r2SCAN run on InGaZnO4 in the amorphous phase, O atom (bonded to 2 In and 1 Ga; 3.58 Å from the defect) at interstitial H (charge -1; as a hydroxyl; nearest metals Ga at 2.5 Å, Ga at 2.7 Å, In at 2.8 Å, Ga at 3.2 Å and Zn at 3.2 Å) (remark: not checked against measurements; a learned potential made the glass; it may ionize in a larger cell; metals trap two of the electrons, and in HSE06 such forms are almost never as stable as charge +1; includes a lasting rearrangement of the glass; without the cell's charged background, about 0.2 eV higher per unit of positive charge; with the core hole its sign may differ) finished: O 1s binding energy shift in the initial-state approximation, relative to the O mean in the pristine film = -0.38 eV, defect-induced initial-state shift in the O 1s binding energy of the same atom = -0.02 eV